Q: What does harmonic transition-state theory on rev-vdW-DF2 give for the reaction Pt(MeCp)(CH3)3* + O* → Pt(CH3)3* + cyclo[C(CH3)(O)CHCHCHCH]* on Pt(111) (remark: this method missed its lab check on barriers; only an estimate, as no saddle converged)?
A: The log10 of the forward rate constant in s⁻¹ (200 °C, per site at unit coverages) is 5.1, the log10 of the forward rate constant in s⁻¹ (300 °C, per site at unit coverages) is 6.4, the log10 of the forward rate constant in s⁻¹ (400 °C, per site at unit coverages) is 7.4 and the log10 of the backward rate constant in s⁻¹ (300 °C, per site at unit coverages) is -10.9.

Q: What does r2SCAN + Kubo-Greenwood on PBEsol geometries give for antisite disorder in Ru2Al3 (I4/mmm) (long-range order parameter 0.50, where 1 is ordered and 0 random, begun with parallel moments, atoms at rest, averaged over directions) (remark: not checked against measurements; a cell changed shape, which a film might not allow; this functional tends to overestimate metals' moments; relaxed without spin)?
A: The residual resistivity of one spin channel alone (spin parallel to the starting moments) is 500 μΩ cm and the residual resistivity of one spin channel alone (spin antiparallel to the starting moments) is 510 μΩ cm.

Task: estimate the r2SCAN on HSE06 geometries result for a defect pair of gold at a substitutional site and selenium at a substitutional site (Au_Si–Se_Si) in c-Si (charge 0, spin 1/2, about Cs symmetry, nucleus: Si with 3 Si at 2.32 to 2.33 Å and 1 Au at 2.35 Å, 2.35 Å from the atom with the most spin) (remark: sensitive to the k-mesh).
Answer: net spin on the atom (in its Voronoi cell) 0.008 electrons

Q: What does PBEsol on rescaled r2SCAN geometries give for one additional F atom incorporated in an amorphous Ru₇₂B₂₈ matrix (in one cell, at the most stable site, with nearby atoms Ru 2.11, Ru 2.13, Ru 2.25, Ru 2.57 Å away, without zero-point energy) (remark: not checked against measurements; a most stable site has a host atom moved to another place, and a lower one may have been missed; a learned potential made the glass)?
A: The solution energy at the most stable site (per atom, from F2 gas) is -0.66 eV.

Task: estimate the HSE result for In replacing Al near the interface of an amorphous Al₂O₃ layer on amorphous InGa₃Zn₂O₈ (0.0 Å into the amorphous InGa3Zn2O8 from interface 2, at a site bonded to 4 O) (remark: one site in one model; a metastable level; this method missed its lab check; includes rebonding).
Answer: vertical level above valence band of amorphous InGa3Zn2O8 (charge +1 to 0) 2.87 eV, relaxation energy after the vertical transition (charge +1 to 0) 1.82 eV and mass-weighted displacement ΔQ between the charge states (+1/0) 4.6 amu^½ Å

Q: What does harmonic transition-state theory on optB88-vdW//rev-vdW-DF2 give for the surface reaction Si₂H₆(ads) → 2 SiH₃(ads) on Si-terminated tetragonal MoSi₂(112) with 19.4 Mo per nm² coadsorbed (1.24 nm² cell) (remark: the same calculation in rev-vdW-DF2 missed its lab check on clean surfaces' barriers; the surface itself rearranges; the layer rearranges into a lower form than its reference; the path may rise further; only an estimate, as no saddle converged; further bonds break past the saddle)?
A: The log10 of the reaction probability per collision from the gas (300 °C) is 0.0.

Q: What does LC-ωPBE-D3(BJ)/SMD//B3LYP-D4 give for the aqueous reaction of H₃PO₄ plus H₃O⁺ with Si(OH)₃-OB(OH)₂ (a cluster representing borosilicate glass) that breaks the Si-O bond (3 further explicit waters, etchant at 1 mol/L, its parts already together, associative path) (remark: this method missed its lab check)?
A: The Gibbs energy of the product complex relative to the separated reactants (25 °C) is 24.6 kJ/mol.

Q: What does r2SCAN+rVV10 give for the reaction I* + H* → HI(g) (recombinative desorption) at facing atoms of two dimer rows (Ge-I and Sn-H) on Ge(001) 2×1 surface without co-adsorbates (2.56 nm² cell)?
A: The zero-point correction to the reaction energy (to the separated products) is -0.05 eV.

Q: What does CCSD(T)//ωB97X-D3(BJ) give for the gas-phase protolysis InHCl2 + H2 → InH2Cl + HCl?
A: The reaction enthalpy at 298 K is 97.5 kJ/mol.

Q: What does PBEsol ΔSCF on HSE06 geometries give for an O atom (bonded to 1 Si at 1.58 Å and 1 Ga at 1.80 Å with an angle of 124°; 3.1 Å from the defect's centre; 1.4 Å into the amorphous SiO2 from the interface at the N face (000-1) of Al0.25Ga0.75N) at an N dangling bond (backed by two Ga and one Al) with O in place of the N (charge 0; 1.1 Å into the Al0.25Ga0.75N from the interface at the N face (000-1) of Al0.25Ga0.75N) in a stack of SiO₂/Al₀.₂₅Ga₀.₇₅N (polar faces) (remark: atoms' shifts narrowly missed their lab check; one small model of the interface)?
A: The core-level O 1s binding-energy shift (relative to the mean line inside the amorphous SiO2 without the defect) is -0.82 eV, the initial-state part of the O 1s shift (relative to the mean line inside the amorphous SiO2 without the defect) is -0.11 eV and the final-state (screening) part of the O 1s shift (relative to the mean line inside the amorphous SiO2 without the defect) is -0.71 eV.

Q: What does r2SCAN+rVV10 give for the band of the symmetric N-C stretch of CH3 bonded to N (3 modes per cell) at the reacting site after the step O-H* + Hf(NMe2)4 → O-Hf(NMe2)3* + HNMe2 on β-Si₃N₄(0001) with OH and NH coverages of 6.0 and 6.0 nm⁻² (1.5 nm² cell) (remark: such values missed their lab check in r2SCAN+rVV10; the product may have lower forms)?
A: The harmonic wavenumber (intensity-weighted mean) is 956 cm-1 and the harmonic wavenumber with D in place of H is 827 cm-1.

Q: What does RPBE on r2SCAN+rVV10 geometries give for a shorted capacitor of tetragonal (P4mm) PbTiO3 (001) on SrO-ended SrRuO3(001) and under Ag(001) (17 cation planes thick, ending in TiO2, cubic perovskite SrRuO3 and fcc Ag strained to fit the film, abrupt single-domain model, polarized away from the top interface, reached by spontaneous reversal from the opposite polarity) (remark: not checked against measurements; the top electrode is strained by up to 5.0%; sensitive to the k-mesh; carriers spilled into the film in r2SCAN+rVV10, so barriers and fields reflect a pinned band edge, not the interface)?
A: The out-of-plane electric field in the film (negative if it opposes the polarization) is -3.4 MV/cm.